[RPBE ΔSCF on r2SCAN+rVV10 geometries] pristine Ta(110), C atom (in C2H5; bonded to 3 H and C, and to Ta of the surface) of reacted ZnEt2 (split into C2H5Zn (on Ta) and C2H5 (on Ta)), 0.81 nm⁻² coverage (remark: its lab check passed, but had no case like this; other products may be lower): C 1s core-level binding energy (CLBE, Fermi-level reference, aligned to one measured peak) = 284.98 eV
[RPBE ΔSCF on r2SCAN+rVV10 geometries] bare Ru(0001), C atom (bonded to 3 H and Hf, and to 3 Ru of the surface) of intact adsorbed HfCp2Me2, coverage 0.99 per nm² (remark: its lab check passed, but had no case like this; partly dissociated, with a bond stretched by over 18%): C 1s core-level binding energy (CLBE, Fermi-level reference, aligned to one measured peak) = 284.90 eV
[PBEsol ΔSCF on r2SCAN+rVV10 geometries] bare (10-10) face of beta-Si3N4, C atom (in CH3Ga; bonded to 3 H and Ga) of reacted GaMe3 (split into CH3Ga (on N) and 2 × CH3 (on Si)), 0.76 nm⁻² coverage (remark: its lab check passed, but had no case like this; other products may be lower): C 1s core-level binding energy (CLBE, from the surface's pre-adsorption vacuum level, aligned to one measured peak) = 290.64 eV
[RPBE ΔSCF on r2SCAN+rVV10 geometries] bare Cu(111), C atom (bonded to O and 3 C) of intact adsorbed tBuOH, coverage 1.14 per nm² (remark: its lab check passed, but had no case like this; the hole is probably overscreened in this small cell): C 1s core-level binding energy (CLBE, Fermi-level reference, aligned to one measured peak) = 286.91 eV
[HSE06 ΔSCF on r2SCAN+rVV10 geometries] bare TiO2 anatase (101) surface, C atom (in C9H21O3Ti; bonded to H, O and 2 C; C-O 1.45 Å, C-C 1.51 to 1.52 Å; one of 2 alike) of the adsorbed product of the step Ti(OiPr)4 → Ti(OiPr)3* + OiPr*, 0.86 nm⁻² coverage (remark: its lab check passed, but had no case like this; the product may have lower forms): C 1s core-level binding energy (CLBE, from the surface's pre-adsorption vacuum level, aligned to one measured peak) = 292.05 eV
[RPBE ΔSCF on r2SCAN+rVV10 geometries] pristine Al(111), C atom (in C12H10Co2O6; bonded to C, O and Co, and to Al of the surface; one of 2 alike) of reacted dicobalt hexacarbonyl tert-butylacetylene (rearranged), 0.91 nm⁻² coverage (remark: its lab check passed, but had no case like this; other products may be lower): C 1s core-level binding energy (CLBE, Fermi-level reference, aligned to one measured peak) = 284.93 eV
[r2SCAN ΔSCF on r2SCAN+rVV10 geometries] bare W(110), C atom (in C2H6N; bonded to 3 H and N; one of 4 alike) of the adsorbed product of the step Ti(NMe2)3* → Ti(NMe2)2* + NMe2* (earlier: Ti(NMe2)4 dissociates at its bond to NMe2), coverage 0.88 per nm² (remark: its lab check passed, but had no case like this; the product may have lower forms): C 1s core-level binding energy (CLBE, Fermi-level reference, aligned to one measured peak) = 285.38 eV
[r2SCAN ΔSCF on r2SCAN+rVV10 geometries] clean TiN(100) surface, C atom (in C12H29N3Ta; bonded to 3 H and C; one of 7 alike) of the adsorbed product of the step Ta(NtBu)(NEt2)3 → Ta(NtBu)(NEt2)2* + NEt2*, 0.86 nm⁻² coverage (remark: its lab check passed, but had no case like this; the product may have lower forms; the hole is probably overscreened in this small cell): C 1s core-level binding energy (CLBE, Fermi-level reference, aligned to one measured peak) = 285.80 eV
[HSE06 ΔSCF on r2SCAN+rVV10 geometries] bare Cu2O(111), C atom (bonded to H, 2 C and Ru; one of 6 alike) of intact adsorbed Ru(EtCp)2, coverage 0.81 per nm² (remark: its lab check passed, but had no case like this; another termination may be more stable; the surface is metastable, as it has a lower form): C 1s core-level binding energy (CLBE, from the surface's pre-adsorption vacuum level, aligned to one measured peak) = 290.15 eV
[HSE06 ΔSCF on r2SCAN+rVV10 geometries] clean MgO(100) surface, C atom (bonded to O and 2 C) of intact adsorbed hexafluoroacetylacetone (enol), 0.71 nm⁻² coverage (remark: its lab check passed, but had no case like this; at best metastable, as a reacted form is lower; a bond of the surface opens; less sure, as electrons probably drifted into a level that the hole pulls down): C 1s core-level binding energy (CLBE, from the surface's pre-adsorption vacuum level, aligned to one measured peak) = 291.46 eV
[PBEsol ΔSCF on r2SCAN+rVV10 geometries] bare Mo(110), C atom (bonded to 3 H and N; one of 4 alike) of intact adsorbed Zr(NEtMe)4, coverage 0.65 per nm² (remark: its lab check passed, but had no case like this): C 1s core-level binding energy (CLBE, Fermi-level reference, aligned to one measured peak) = 285.47 eV
[PBEsol ΔSCF on r2SCAN+rVV10 geometries] hydroxylated (-111) surface of monoclinic ZrO2 with 4.5 bridging OH groups per nm², C atom (bonded to 2 H, N and C; one of 4 alike) of intact adsorbed SiH2(NEt2)2, 0.75 nm⁻² coverage (remark: its lab check passed, but had no case like this; a bond of the surface opens): C 1s core-level binding energy (CLBE, from the surface's pre-adsorption vacuum level, aligned to one measured peak) = 289.95 eV
[PBEsol ΔSCF on r2SCAN+rVV10 geometries] α-cristobalite SiO2(101) surface with 4.9 single silanol groups per nm², C atom (in a molecule with no bond to the surface; bonded to 2 H, C and As; one of 3 alike) of intact adsorbed AsEt3, 0.61 nm⁻² coverage (remark: its lab check passed, but had no case like this): C 1s core-level binding energy (CLBE, from the surface's pre-adsorption vacuum level, aligned to one measured peak) = 290.02 eV
[PBEsol ΔSCF on r2SCAN+rVV10 geometries] OH-terminated amorphous Al2O3 (7.2 OH nm⁻²), C atom (in a molecule with no bond to the surface; bonded to H, 2 C and Ru; C-C 1.41 to 1.42 Å, C-Ru 2.25 Å; one of 6 alike) of intact adsorbed (benzene)(1,3-cyclohexadiene)ruthenium, 0.90 nm⁻² coverage (remark: its lab check passed, but had no case like this; one small patch, and a learned potential made the glass; the surface is metastable, as it has a lower form): C 1s core-level binding energy (CLBE, from the surface's pre-adsorption vacuum level, aligned to one measured peak) = 289.82 eV
[PBEsol ΔSCF on r2SCAN+rVV10 geometries] clean m-HfO2(-111), C atom (bonded to O and W; one of 5 alike) of intact adsorbed W(CO)6, 0.76 nm⁻² coverage (remark: its lab check passed, but had no case like this): C 1s core-level binding energy (CLBE, from the surface's pre-adsorption vacuum level, aligned to one measured peak) = 292.13 eV
[PBEsol ΔSCF on r2SCAN+rVV10 geometries] OH-terminated amorphous Ta2O5 (4.7 OH nm⁻²), C atom (in C3H9Si; bonded to 3 H and Si; one of 3 alike) of reacted SiMe3Cl (split into C3H9Si (on O) and Cl (with no bond to the surface)), 0.79 nm⁻² coverage (remark: its lab check passed, but had no case like this; one small patch, and a learned potential made the glass; the surface is metastable, as it has a lower form; other products may be lower): C 1s core-level binding energy (CLBE, from the surface's pre-adsorption vacuum level, aligned to one measured peak) = 288.23 eV